the gas-phase dissociative ionization e⁻ + Ge(O)Me2 → Ge(O)Me⁺ + CH3 + 2 e⁻ was studied in CCSD(T)//ωB97X-D3(BJ) (remark: not checked against measurements), where its Eth (thermochemical, 0 K) equals 10.88 eV.
(Y, P) co-doped monoclinic HfO₂ (P21/c) with 9.38% Y and 9.38% P on the cation sites (zero stress, one Hf₂₆Y₃P₃O₆₄ special quasirandom structure (SQS)) was studied in r2SCAN+rVV10 (remark: not checked against measurements), where its Hill average of the bulk modulus, KH equals 162 GPa and its Hill shear modulus, GH equals 76 GPa.
Within DD-r2SCAN, a P_Si center in quartz (silicon dioxide) [No. 154] (N↑ − N↓ equivalent to 0 μB at q = +1 and 1 μB at q = 0) (remark: one charge is never the lowest (negative U); from an extrapolated curve; such values missed their lab check) is found to have a relaxation energy in charge state 0, from the equilibrium geometry of charge state +1 of 4.69 eV and a Huang–Rhys factor in charge state 0, starting from the geometry of charge state +1 of 100.
Within HSE06-D3(BJ)//r2SCAN+rVV10, the reaction In(CH3)3(g) → In(CH3)2* + CH3* (dissociative adsorption; In(CH3)2 goes to the N atom and CH3 to the Ga atom) at two bonded surface atoms (bare Ga and bare N) on clean GaN(11-20) (1.14 nm² cell) (remark: not checked against measurements) is found to have an adsorption energy before reaction (negative if bound) of -2.05 eV and a reaction energy from separated reactants to product of -2.29 eV.